Calculations on a free-standing HfO2 slab (parent phase: non-polar orthorhombic Pbcn, orientation: (101), cation layers: 7) (indices based on a 4.9 × 5.7 × 5.2 Å unit cell, bare surfaces) with HSE06 on r2SCAN+rVV10 geometries (remark: not checked against measurements; the k-mesh can miss a band edge) yield an E_EA from the bulk CB edge on the high-vacuum-level side of the film of 1.36 eV and an electron affinity from the bulk CBM at the surface with the lower vacuum level of 1.03 eV.
With one-shot HSE06 on r2SCAN+rVV10 orbitals and geometries, we obtain for an isolated slab with 5 metal-atom layers built from bulk ferroelectric Pca21 ZrO2 in the (111) orientation (P ∥ c, F⁻(ads) on the P+ face and substitutional F_O on the P− face, 2 of each per 46 Å² cell) (remark: not checked against measurements; the k-mesh can miss a band edge) a bulk-based EA of the positively polarized surface of 1.77 eV and a bulk-referenced electron affinity (negative polarization face) of 1.75 eV.
Calculations on a free-standing (010) film of 6 cation layers cut from monoclinic (P21/c) Hf0.5Zr0.5O2 (Hf and Zr in alternate planes, with 2 NH3 taken up on each face per 27 Å² cell) with HSE06 on r2SCAN+rVV10 geometries (remark: not checked against measurements; sensitive to the arrangement of H; the k-mesh can miss a band edge) yield an E_EA from the bulk CB edge on the high-vacuum-level side of the film of 0.11 eV and an electron affinity from the bulk CBM at the surface with the lower vacuum level of 0.03 eV.